Simulation summary

CoRh [P-3m1], (10-10) facet, 4.5 Å film by PBEsol -> workfunction 4.88 eV
Hf4CuGa [P4/mcc], (101) surface, 4.0 Å film by optB88-vdW -> workfunction 3.92 eV
NbTi2C3 [P-3m1], (11-20) surface, 9.2 Å film by PBEsol -> workfunction 3.93 eV
CaLa5Au6 [Immm], (001) surface, 15.7 Å film by PBEsol -> workfunction 2.79 eV
BaSrAgBi [F-43m], (110) surface, 5.7 Å film by GAM (remark: doubtful) -> workfunction 2.84 eV
HfMgSc [P4/nmm], (1 0 0) facet, 7.9 Å film by r2SCAN -> workfunction 3.25 eV
AuGa2SnSr [Imm2], (1 0 0) facet, 8.7 Å film by r2SCAN -> workfunction 3.87 eV
FeNi5 [Pmmm], (110) surface, 8.0 Å film by PBEsol -> workfunction 5.16 eV
PtTi5Zn2 [I4/mmm], (1 0 0) facet, 9.5 Å film by r2SCAN -> workfunction 4.11 eV
Sn5Te6 [C2/m], (1 1 0) facet, 12.4 Å film by WC -> workfunction 4.56 eV
L21 MgNi2Sb, (1 1 0) facet, 4.3 Å film by r2SCAN+rVV10 -> workfunction 3.77 eV
Ga2Ni8Sb, (001)-oriented slab, about 11 Å thick (on the ordered crystal's own axes), with Ru for the outermost Ni by HSE06 (remark: doubtful) -> workfunction 4.21 eV
BiGa2Sn2 [P4/mbm], (1 0 0) facet, 4.3 Å film by r2SCAN -> workfunction 4.31 eV
Sc2ZrN3, (001) film, about 10 Å thick ({110} on the underlying cubic axes), with In for the outermost Sc by r2SCAN -> workfunction 4.65 eV
Al5IrRh4 [P4/mmm], (1 0 1) facet, 11.7 Å film by HSE03 -> workfunction 3.66 eV
Ba2Sr7 [P-3m1], (10-10) facet, 11.6 Å film by WC -> workfunction 0.83 eV
Ba2O6SrTa [C2/m], (0 1 0) facet, 9.1 Å film by LDA -> workfunction 5.35 eV
CaMg5Ag2 [Immm], (100) surface, 9.0 Å film by HSE06 -> workfunction 3.16 eV
LaNiPdSb2 [P4/nmm], (1 0 0) facet, 9.1 Å film by HSE06 -> workfunction 4.10 eV
As2Pt2Sr [P2_1/c], (0 1 0) facet, 4.5 Å film by LDA -> workfunction 3.71 eV
Al2CuNiRu [I4mm], (1 0 0) facet, 4.4 Å film by r2SCAN -> workfunction 4.09 eV
BaInSnZn2, (100)-oriented slab, about 9 Å thick (on the ordered crystal's own axes), with Tl for the outermost In by r2SCAN -> workfunction 3.52 eV
RuIrNi2Al4 [R-3m], (11-20) surface, 10.4 Å film by PBEsol -> workfunction 4.93 eV
CrMnIrSi, (110) film, about 8 Å thick, with V for the outermost Cr by PBEsol (remark: doubtful) -> workfunction 4.71 eV